Simulation summary

crystal & space group & case & theory & remark & result \\
\hline
C$_{8}$H$_{6}$N$_{2}$O$_{2}$Te$_{4}$ & No. 2 & pressure: 1.5 GPa & HSE06+D3(BJ) & doubtful & calculated energy gap 0.38 eV \\
VIrSe$_{4}$ & No. 12 & - & r²SCAN+rVV10 & - & DOS near E$_{F}$ (about ±0.2 eV) 0.709 states/eV per atom; spin polarization near E$_{F}$ 24.93 %; highest spin moment of any atom 1.357 Bohr magnetons \\
HfMn$_{2}$Zn$_{3}$ & No. 123 & - & HSEsol & not the ground state & DOS near E$_{F}$ (about ±0.2 eV) 0.388 states/eV per atom; spin polarization near E$_{F}$ -6.11 %; highest spin moment of any atom 4.289 Bohr magnetons \\
IrCo$_{2}$AgAl$_{4}$ & No. 166 & - & MACE-MPA-0 (machine-learned potential) & - & shear modulus (VRH average) 57.80 GPa; VRH-averaged elastic modulus E 155.0 GPa; c$_{11}$ 263.8 GPa; c$_{12}$ 122.5 GPa; c$_{13}$ 102.3 GPa; c$_{33}$ 282.2 GPa \\
Sn$_{2}$TaTe$_{6}$ & No. 12 & - & r²SCAN+rVV10 & - & calculated energy gap 0.00 eV \\
Fe2Co3Ge & C2/m & - & PET-OMat-S (machine-learned potential) & - & bulk modulus 168 GPa \\
CF$_{3}$I & No. 64 & - & r²SCAN+rVV10 & - & effective mass of electrons 8.84 m_e \\
MgRh4ZnGa2 & I-4m2 & - & SOGGA & doubtful: it includes the strain energy of another functional's geometry & enthalpy of formation -0.64 eV per atom \\
La$_{4}$Zn$_{2}$Mg & No. 166 & using the La$_{4}$Zn$_{2}$Al cell parameters & PBEsol & - & DOS near E$_{F}$ (about ±0.2 eV) 1.157 states/eV per atom \\
SrBiFeNbO$_{6}$ & No. 146 & -0.75% biaxial strain parallel to (0001) & PBEsol & - & net spin moment 0.40 μB/atom \\
CrCu5 & Cmmm & - & MACE-MPA-0 (machine-learned potential) & - & frequency of the lowest Γ-point optical mode (negative values denote imaginary frequencies) 137.7 cm^-1 \\
AgCNTe & No. 58 & - & MACE-MPA-0 (machine-learned potential) & - & enthalpy of formation 0.30 eV per atom \\
VHf$_{2}$NbO$_{8}$ & No. 35 & - & SCAN & doubtful: it includes the strain energy of another functional's geometry & enthalpy of formation -3.37 eV per atom \\
Na$_{2}$LaYSe$_{4}$ & No. 10 & - & WC & - & harmonic mean of the directional hole effective masses 0.538 m_e \\
K$_{2}$Hf$_{2}$O$_{5}$ & No. 12 & - & SCAN+rVV10 & doubtful & harmonic mean of the directional hole effective masses 2.464 m_e \\
Ca3La3As2PS3 & Cm & - & r2SCAN & - & calculated direct band gap 1.366 eV \\